Computed values

crystal, symmetry, case, theory, surface formation energy [J m⁻²]
ordered ZrIn₀.₈Al₀.₂, "P4/mmm, No. 123", (103) face, r2SCAN meta-GGA, 1.52